First-principles data

According to r2SCAN+rVV10, the (100) surface plane of barium manganese iron phosphide (BaMnFeP2) (I-4m2) (3.8 Å film) (remark: doubtful: it includes the strain energy of another functional's geometry) has a specific surface energy of 1.00 J m-2.